Simulation summary

crystal; case; method; remark; mass-weighted displacement ΔQ between the charge states (+2/+1) [amu^½ Å]; largest displacement of an atom between the charge states (+2/+1) [Å]
m-hafnium dioxide; arsenic at the oxygen position (AsO), O site with 3 Hf ligands, mean bond length 2.08 Å, net spin moment 1 μB when the charge is +2 and 0 μB when it is +1, metastable geometry at charge +1; HISS; "it has rearranged away from the named sites; one charge is never the lowest (negative U)"; 2.25; 0.16